Calculated properties

Q: What does DFT-PBEsol give for Nb4CrC2N3 (P-6m2)?
A: The mass density is 7.911 g/cm^3, the average nearest-neighbor distance is 2.166 Å, the a-axis lattice constant is 2.915 Å, the c-axis lattice parameter is 13.97 Å and the avg. NN distance at the Cr site (6 neighbors) is 2.077 Å.

Task: estimate the DFT-r2SCAN result for AsNb2P (No. 8).
Answer: mass density 7.236 g/cm^3 and average nearest-neighbor distance 2.565 Å

Q: What does DFT-PBEsol give for Ge3N8Si3 (No. 146)?
A: The mass density is 4.712 g/cm^3, the average nearest-neighbor distance is 1.765 Å, the a-axis lattice constant is 9.374 Å, the c-axis lattice parameter is 5.755 Å and the avg. NN distance at the Ge site (4 neighbors) is 1.834 Å.

Task: estimate the DFT-PBE result for AlGaMn2Sn2 (No. 99) (spins alternating (110) planes).
Answer: mass density 6.837 g/cm^3 and average nearest-neighbor distance 2.653 Å

Task: estimate the DFT-PBEsol result for Al6Se7 (No. 11).
Answer: mass density 4.421 g/cm^3, average nearest-neighbor distance 2.530 Å, a-axis lattice constant 8.728 Å, b lattice parameter 3.788 Å, c-axis lattice parameter 16.50 Å and conventional unit-cell parameter β 100.3 °

Q: What does DFT-r2SCAN give for CsCl-type AuLu (+3% biaxial strain in the (001) plane)?
A: The mass density is 13.93 g/cm^3, the average nearest-neighbor distance is 3.068 Å, the minimum first-shell distance around Lu is 3.068 Å, the maximum first-shell Lu–neighbour separation r_max is 3.068 Å and the out-of-plane strain ε_⊥ for the (001) orientation is -3.263 %.

Q: What does DFT-PBEsol give for HfZn3 (No. 194)?
A: The mass density is 10.12 g/cm^3, the average nearest-neighbor distance is 2.689 Å, the a-axis lattice constant is 5.750 Å, the c-axis lattice parameter is 4.294 Å and the avg. NN distance at the Hf site (12 neighbors) is 2.821 Å.

Q: What does DFT-PBE give for GePbSi6 (No. 156)?
A: The mass density is 4.057 g/cm^3, the average nearest-neighbor distance is 2.416 Å, the a-axis lattice constant is 3.987 Å, the c-axis lattice parameter is 13.33 Å and the avg. NN distance at the Pb site (4 neighbors) is 2.617 Å.

Q: What does DFT (LDA) give for MgZnHf2O6 (R3)?
A: The mass density is 8.147 g/cm^3, the average nearest-neighbor distance is 2.014 Å, the a-axis lattice constant is 5.259 Å, the c-axis lattice parameter is 13.86 Å and the avg. NN distance at the Hf site (6 neighbors) is 2.075 Å.

Task: estimate the DFT-PBE result for Ta2NbSi6 (C222).
Answer: mass density 7.834 g/cm^3, average nearest-neighbor distance 2.583 Å, a-axis lattice constant 4.807 Å, b lattice parameter 8.329 Å, c-axis lattice parameter 6.599 Å and avg. NN distance at the Nb site (10 neighbors) 2.711 Å

Task: estimate the PBE+D3(BJ) result for AlBNSb (No. 25).
Answer: mass density 4.616 g/cm^3, average nearest-neighbor distance 1.768 Å, a-axis lattice constant 2.839 Å, b lattice parameter 5.444 Å, c-axis lattice parameter 8.078 Å and mean first-shell distance ⟨R⟩ for the Sb site 2.328 Å

Q: What does DFT-PBE give for Cd4Se5Zn (No. 44)?
A: The mass density is 5.321 g/cm^3, the average nearest-neighbor distance is 2.602 Å, the a-axis lattice constant is 4.305 Å, the b lattice parameter is 21.60 Å, the c-axis lattice parameter is 6.107 Å and the avg. NN distance at the Se site (4 neighbors) is 2.644 Å.

Q: What does DFT-PBEsol give for purple plague (Al2Au)?
A: The mass density is 7.713 g/cm^3, the average nearest-neighbor distance is 2.598 Å, the a-axis lattice constant is 6.001 Å and the avg. NN distance at the Al site (4 neighbors) is 2.598 Å.
Measurements on it find a density of 7.71 g/cm³ (fcc, X-ray density from lattice constant) and a = 6 Å (fluorite, 298 K).

Q: What does DFT-PBEsol give for GePdPtSi (No. 31)?
A: The mass density is 10.88 g/cm^3 and the average nearest-neighbor distance is 2.464 Å.

Task: estimate the DFT-PBE result for GaPb (No. 119).
Answer: mass density 8.612 g/cm^3, average nearest-neighbor distance 2.985 Å, a-axis lattice constant 5.747 Å, c-axis lattice parameter 3.233 Å and avg. NN distance at the Ga site (6 neighbors) 3.068 Å

Q: What does DFT-r2SCAN give for Nb2S5 (No. 55)?
A: The mass density is 3.044 g/cm^3, the average nearest-neighbor distance is 2.287 Å, the a-axis lattice constant is 6.078 Å, the b lattice parameter is 15.60 Å, the c-axis lattice parameter is 3.982 Å and the mean first-shell distance ⟨R⟩ for the S site is 2.324 Å.